| Formula | Symmetry | Case | Theory | Remark | Result |
|---|---|---|---|---|---|
| Sc₆Sn₂N | P3̄m1 | - | r2SCAN | - | crystal density 4.771 g/cm³; mean NN distance 2.421 Å; unit-cell edge length a 6.344 Å; unit-cell parameter c 5.204 Å; average of the 6 shortest interatomic distances from the N site 2.206 Å |
| MgAu₂Ga | Fm3̄m | - | r2SCAN | - | mean density of states in a window of roughly ±0.2 eV centred on E_F 0.266 states/eV per atom; Fermi velocity averaged over the Fermi surface 11.98 10⁵ m/s |
| high-temperature hexagonal barium aluminate | - | +2.4% biaxial strain in the (0001) plane, other dimensions held | optPBE-vdW | - | ΔE vs. the undeformed cell 9.888 meV atom⁻¹; half-trace of the in-plane stress tensor (compression negative) 4.384 GPa |
| GeSb4Se7 | P-3m1 | +1.5% uniaxial strain along [1-100] | PBE0-1/3 | doubtful | calculated band gap 1.19 eV |